Simulation summary

crystal, system, functional, aluminum-27 nuclear quadrupole coupling eQV_zz/h [MHz], local spin population from Voronoi analysis [electrons]
wurtzite aluminum nitride, "scandium-vacancy pair (Sc_{Al}–V_{N}), charge -2, spin 1/2, about C1 symmetry, nucleus: Al with 4 N at 1.86 to 1.90 Å, 5.27 Å from the atom with the most spin", PBEsol on HSE06 geometries, -2.59, 0.011